When the 13 non-hydroxyl O atoms (those within 4 Å of the defect) at interstitial H (charge -1; as a hydroxyl; nearest metals Ga at 2.3 Å, Ga at 2.6 Å, In at 2.9 Å, Ga at 2.9 Å and Zn at 3.0 Å) in amorphous InGaZnO<sub>4</sub> generated with a cooling rate of 270 K/ps is calculated with r2SCAN meta-GGA (remark: not checked against measurements; a learned potential made the glass; metals trap two of the electrons, and in HSE06 such forms are almost never as stable as charge +1; includes a lasting rearrangement of the glass; without the cell's charged background, about 0.2 eV higher per unit of positive charge), the average initial-state O 1s core-level binding energy shift relative to the same atoms in the defect-free structure is -0.15 eV.